Compound & Space group & Case & Functional & Remark & Net magnetic moment [μB per atom] \\
\hline
(110) Co₂CuAl₂ surface & I4/mmm & 8.0 Å film & vdW-DF2 & - & 0.5 \\
(100) Cs₂MoOCl₅ surface & I4mm & 14.3 Å film & DFT-LDA & - & 0.1 \\
(101) MnCo₄Al₅ surface & P4/mmm & 11.1 Å film & r2SCAN meta-GGA & doubtful & 0.5 \\
TiFe₃Al₂ & P4/mmm & - & mBEEF & - & 0.2 \\
Co₄Pd₃Pt & Cm & - & GGA-PBEsol & - & 1.1 \\
NdOBr (neodymium oxybromide) & P4/nmm & - & HSE06+SOC & - & 1.0 \\
Hf3VSe6Te2 & Pm & - & TASK & - & 0.1 \\
(110) Fe₄Pt₃Ni surface & P4/mmm & 5.6 Å film & SOGGA & - & 1.8 \\